Simulation summary

Compound  Space group  Case  Theory  Work function Φ [eV]
monoclinic manganese nickel silicide MnNiSi2  P2_1  (10-1) facet  r2SCAN meta-GGA  5.00
Tb2MgNi2  P4/mbm  (210) surface, no spin  r2SCAN+rVV10  3.14